First-principles data

Within DFT-PBEsol, a freestanding sheet of gallium telluride GaTe is found to have an EA of 3.5 eV.
Within vdW-DF-cx, the rhombohedral indium gallium sulfide InGaS3(10-10) surface in #155 (thickness t = 5.5 Å) is found to have an EA of 4.3 eV.
the rhombohedral mercury zinc sulfide Hg2Zn3S5(11-20) surface in #160 (thickness t = 7.8 Å) was studied in DFT-PBEsol, where its EA equals 4.4 eV.
Within DFT-PBE, the orthorhombic TaNbAsP(0 1 0) surface in #44 (thickness t = 3.4 Å) is found to have an EA of 4.7 eV.
Within PBE+D3, the monoclinic Hg6SeTe5(0 1 0) surface in #8 (thickness t = 6.8 Å) is found to have an EA of 4.1 eV.
Within DFT (r2SCAN), the tetragonal potassium lanthanum hafnium oxide KLaHf2O6(1 0 0) surface in #121 (thickness t = 5.7 Å) is found to have an EA of 1.3 eV.
The (0001) surface of 4H-Ge in P63/mmc (13.2 Å film, hydrogen-capped) was studied in hybrid DFT (HSE06), where its EA equals 3.8 eV.
the tetragonal Na3PSe4(1 0 0) surface in #114 (thickness t = 7.4 Å) was studied in DFT-PBE, where its EA equals 3.7 eV.
Within PBE+D3(BJ), a sheet of Hf2ZrS6 in R-3 (1 layer) is found to have an EA of 5.2 eV.
the orthorhombic YCrO3(1 0 0) surface (thickness t = 8.3 Å) was studied in DFT-PBEsol (remark: not the ground state), where its EA equals 3.6 eV.
Within hybrid DFT (HSE06), the rhombohedral AlBAs2(11-20) surface in #160 (thickness t = 12.8 Å) is found to have an EA of 4.3 eV.
The (11-20) surface of Cd5S3Se2 in R3m (6.4 Å film) was studied in MS2, where its EA equals 4.1 eV.